Computed values

crystal  symmetry  system  method  remark  surface energy per unit area [J m-2]  experimental value
TaMoN  P4/nmm  (100) surface, 4.6 Å film  PET-MAD-S 1.6 (machine-learned potential)  -  3.4  -
stishovite (SiO₂)  -  (100) slab, film thickness 10.5 Å  GGA-PBE  doubtful: it includes the strain energy of another functional's geometry  1.0  SiO2 (amorphous): mean surface energy 0.27 J/m² (surface enthalpy)
theta-Al2O3  C2/m  (100) surface, 11.5 Å film  rigid-ion Morse (force field)  -  1.7  Al2O3 (phase not stated): mean surface energy 0.905 J/m² (face)
orthorhombic PdSi  Pmmn  (001) slab, film thickness 10.0 Å  GGA-PBEsol  -  1.2  -
trigonal TaMoN₂  P-3m1  (10-10) slab, film thickness 5.0 Å  WC  doubtful: it includes the strain energy of another functional's geometry  2.2  -
tetragonal SrNi₂As₂  I4/mmm  (101) slab, film thickness 11.4 Å  PET-OMat-S (machine-learned potential)  -  0.6  -
NiAs-type IrSn  P6₃/mmc  (10-10) slab, film thickness 6.9 Å  r²SCAN  doubtful: it includes the strain energy of another functional's geometry  1.3  -
orthorhombic Au₂PbP₂  Cmcm  (110) slab, film thickness 6.4 Å  DFT-LDA  doubtful: it includes the strain energy of another functional's geometry  0.7  -
tetragonal V₂N  I4₁/amd  (110) slab, film thickness 5.6 Å  WC  doubtful: it includes the strain energy of another functional's geometry  3.1  -
B2 AlNi  Pm-3m  (110) slab, film thickness 4.1 Å  DFT-LDA  doubtful: it includes the strain energy of another functional's geometry  2.2  -
Mg2SnS3  P-3m1  (10-10) surface, 13.1 Å film  optB86b-vdW  doubtful: it includes the strain energy of another functional's geometry  0.9  -
orthorhombic TiSiO₄  Pmn2₁  (100) slab, film thickness 4.2 Å  SevenNet-l3i5 (machine-learned potential)  -  1.7  -
tetragonal NaMgAs  P4/nmm  (001) slab, film thickness 14.4 Å  GGA-PBE  -  0.3  -
W2GeSi3  Amm2  (010) surface, 4.6 Å film  PET-MAD-S 1.6 (machine-learned potential)  -  2.1  -
AlInO3  P63/mmc  (10-10) surface, 8.5 Å film  GGA-PBE  doubtful: it includes the strain energy of another functional's geometry  0.9  -
rutile HfO₂  P4₂/mnm  (001) slab, film thickness 6.4 Å  WC  doubtful: it includes the strain energy of another functional's geometry  1.7  -
beta-Ag2Te  P21/c  (010) surface, 8.8 Å film  r²SCAN  doubtful: it includes the strain energy of another functional's geometry  0.3  -
orthorhombic TiVO₄  Cmmm  (010) slab, film thickness 13.0 Å  GGA-PBEsol  -  0.4  -
beta-tin Si  I4₁/amd  (110) slab, film thickness 6.7 Å  SCC-DFTB (tight binding)  -  1.1  Si (Fd-3m): surface energy 1.81 J/m² (single crystal, (110) face, double cantilever beam)
monoclinic NiCuAl  Cm  (010) slab, film thickness 6.8 Å  r²SCAN  doubtful: it includes the strain energy of another functional's geometry  2.0  -
orthorhombic YAlSi  Cmcm  (110) slab, film thickness 11.2 Å  DFT-LDA  doubtful: it includes the strain energy of another functional's geometry  1.7  -
lautite (CuAsS)  Pnma  (010) surface, 3.8 Å film  GGA-PBEsol  -  0.4  -
orthorhombic ZrTi₄N₅  Immm  (001) slab, film thickness 15.2 Å  r²SCAN  -  2.9  -
WMo  Cmmm  (100) surface, 4.8 Å film  GGA-PBE  -  3.8  -